- In4Sb3As (Pm-3m, No. 221): LDA (remark: doubtful: the cell and its end members may not have kept one structure) energy of mixing from InAs and InSb in the Fm-3m structure 30.91 meV/atom
- InAlBP3 (Cm): PBEsol hole mass (harmonic mean over directions) 0.275 m_e, shear modulus (Hill average) 53.95 GPa, Young's modulus (Hill average) 136.0 GPa, Poisson's ratio (Hill average) 0.260, Vickers hardness (empirical estimate) 8.147 GPa
- rubidium gold copper selenide Rb2AuCuSe2 (C2/m, No. 12): DD-r2SCANH calculated band gap 3.1 eV
- Zr3Ga5 (Pmmm): PBEsol lowest optical phonon at the zone centre (negative if imaginary) 87.85 cm⁻¹
- magnesium yttrium nitride MgY3N (Pm-3m, No. 221): WC (remark: doubtful: it includes the strain energy of another functional's geometry) formation energy -0.9 eV/atom
- manganese(II) oxide (Cmc21, No. 36), -3% isotropic strain within the (001) plane: r2SCAN highest zone-centre vibration of the computed cell 531.2 cm⁻¹, largest spin moment on one atom 4.029 μB, energy relative to the unstrained cell 9.341 meV/atom, mean in-plane stress, positive in tension -3.887 GPa [experiment: unstrained MnO (Fm-3m): ordered moment 4.79 μB (for Mn)]
- scandium nickel germanide Sc2Ni2Ge (Immm, No. 71): PBEsol density of states within about 0.2 eV of the Fermi level 0.772 states/eV per atom
- silicon ditelluride (Ibam, No. 72): HSE06+D3(BJ) volume 31 Å³/atom
- zirconium nickel germanide Zr4NiGe (I422, No. 97): PBEsol+DMFT largest lasting moment of a d shell in the paramagnet 0.065 μB, largest instantaneous moment of a d shell 1.047 μB, mass enhancement of the quasiparticles 1.044
- Ge9C (R3m), -1.6% uniaxial strain along [0001]: PET-OMAD-S (machine-learned potential) (remark: without LO-TO splitting) highest zone-center phonon 622 cm-1
- Ba2CrO4 (I4/mmm): r2SCAN elastic constant C13 61.96 GPa, elastic constant C33 167.4 GPa, elastic constant C44 38.94 GPa, largest spin moment on one atom 1.847 μB, Poisson's ratio (Hill average) 0.310, longitudinal speed of sound in a polycrystal 4.840 km/s
- Zr2WSi6 (C222): HSE06 lowest optical phonon at the zone centre (negative if imaginary) 108.4 cm⁻¹
- intermetallic TaAu (Cmme, No. 67): LDA calculated band gap 0.0 eV
- palladium boride PdB3 (P-6m2, No. 187): WC calculated band gap 0.0 eV
- MgMnCo2 (P4/mmm), -2.25% biaxial strain in the (001) plane: PBEsol density of states within about 0.2 eV of the Fermi level 0.736 states/eV per atom, mean Fermi velocity 2.141 10⁵ m/s, spin polarisation near the Fermi level 70.06 %, largest spin moment on one atom 1.916 μB, energy relative to the unstrained cell 8.779 meV/atom, mean in-plane stress, positive in tension -5.291 GPa
- CeOHI (R-3m, No. 166): r2SCAN+D3(BJ) volume 19 Å³/atom